r²SCAN+rVV10 predicts that a top Al atom (originally bonded to 5 F) carrying 2 py (py = pyridine) on α-AlF3(11-20) slab (in-plane supercell area: 1.39 nm2) (remark: a state may be metastable) has a Bader charge of the Al atom of 2.62 e, a total Bader charge of the ligands of 0.15 e, an outward displacement of the Al atom of 0.27 Å, a length of the Al atom's shortest bond to the surface of 1.76 Å and a number of the Al atom's remaining bonds to the surface of 4.